Calculations on SrRh2Zn (R-3m) with HSE06 (remark: without LO-TO splitting) yield a highest zone-center phonon of 234 cm-1.
Calculations on intermetallic Cd4Cu (I4/mmm) with PBEsol (remark: without LO-TO splitting) yield a highest zone-center phonon of 158 cm-1.
Calculations on the sodium copper selenide NaCuSe (Cmcm) (under 6 GPa) with r²SCAN+D3(BJ)-ATM (remark: without LO-TO splitting) yield a highest zone-center phonon of 329 cm-1.
With r2SCAN, we obtain for intermetallic IrAl5 (Pmmm) (biaxially strained by +2.4% in the (010) plane, cell otherwise fixed) (remark: without LO-TO splitting) a highest zone-center phonon of 390 cm-1.
Calculations on Cd5HgSe4Te2 (P3m1) (under uniaxial strain of +1.5% in the [11-20] direction) with PBEsol (remark: without LO-TO splitting) yield a highest zone-center phonon of 190 cm-1.
With PET-OMAD-S (machine-learned potential), we obtain for the magnesium lanthanum silver phosphide MgLaAgP2 (P3m1) (remark: without LO-TO splitting) a highest zone-center phonon of 308 cm-1.
With HISS, we obtain for Ga2Se2Te (Immm) (remark: without LO-TO splitting) a highest zone-center phonon of 243 cm-1.
Calculations on intermetallic AuSnBi (F-43m) with rev-vdW-DF2 (remark: without LO-TO splitting) yield a highest zone-center phonon of 89 cm-1.
Calculations on the indium aluminum nitride InAl3N4 (P3m1) (under 16 GPa) with r2SCAN (remark: without LO-TO splitting) yield a highest zone-center phonon of 907 cm-1.
Calculations on intermetallic TaVSn (Imma) with PBEsol (remark: without LO-TO splitting) yield a highest zone-center phonon of 389 cm-1.
With MACE-MPA-0 (machine-learned potential), we obtain for AgCuCdSnTe4 (I-4) (on the lattice of AgCuZnSnTe4) (remark: without LO-TO splitting) a highest zone-center phonon of 181 cm-1.
With PET-OMat-S+D3(BJ) (machine-learned potential), we obtain for the potassium lithium hafnium telluride K2Li2HfTe4 (C222) (remark: without LO-TO splitting) a highest zone-center phonon of 388 cm-1.